Calculated properties

With G0W0@ωB97X-D3(BJ)//ωB97X-D3(BJ), we obtain for gaseous TeCl(NH2) (name: amidochlorotellurium) (remark: not checked against measurements) a binding energy of occupied level 8 (counted from the highest, with levels of like energy grouped) of 19.8 eV, a binding energy of occupied level 9 (counted from the highest, with levels of like energy grouped) of 24.9 eV and a binding energy of occupied level 10 (counted from the highest, with levels of like energy grouped) of 27.4 eV.

Calculations on gaseous AlH3(PMe3) (name: trihydrido(trimethylphosphine)aluminium) with G0W0@ωB97X-D3(BJ)//ωB97X-D3(BJ) (remark: not checked against measurements) yield a binding energy of occupied level 8 (counted from the highest, with levels of like energy grouped) of 16.2 eV, a binding energy of occupied level 9 (counted from the highest, with levels of like energy grouped) of 18.8 eV, a binding energy of occupied level 10 (counted from the highest, with levels of like energy grouped) of 23.4 eV and a binding energy of occupied level 11 (counted from the highest, with levels of like energy grouped) of 25.2 eV.

With G0W0@ωB97X-D3(BJ)//ωB97X-D3(BJ), we obtain for gaseous InMe(AsH3) (name: (arsine)(methyl)indium) (remark: not checked against measurements) a binding energy of occupied level 8 (counted from the highest, with levels of like energy grouped) of 21.1 eV and a binding energy of occupied level 9 (counted from the highest, with levels of like energy grouped) of 23.6 eV.

With G0W0@ωB97X-D3(BJ)//ωB97X-D3(BJ), we obtain for gaseous SnCl(NH2)3 (name: triamidochlorotin) (remark: not checked against measurements) a binding energy of occupied level 8 (counted from the highest, with levels of like energy grouped) of 26.4 eV and a binding energy of occupied level 9 (counted from the highest, with levels of like energy grouped) of 26.9 eV.